First-principles data

formula & symmetry & system & method & theoretical maximum gap around the Fermi energy [eV] & theoretical HOMO-LUMO energy gap ΔE_HL [eV] \\
\hline
YAl3O6 & C2/m & - & HSE06@PBE & 6.110 & 6.110 \\
ordered Hf2TiSi0.5Ge0.5O8 & P-4m2 & neutral vacant oxygen site (Va_{O}) (site 2 of 4), 24-atom cell & PBE0 & 3.427 & 2.870 \\